formula  symmetry  functional  result
K3RbTl4S4  P3m1  DFT (r2SCAN)  density 4.868 g/cm³; average nearest-neighbor distance ⟨d<sub>NN</sub>⟩ 2.928 Å; a-axis lattice constant 8.553 Å; cell parameter along the c axis 6.183 Å; average nearest-neighbor distance around Rb (CN = 3) 3.188 Å; average nearest-neighbor distance around K (CN = 3) 3.068 Å
Cd<sub>4</sub>HgSSe<sub>4</sub>  R3m  DFT (PBEsol)  ΔE<sub>f</sub> -0.50 eV atom⁻¹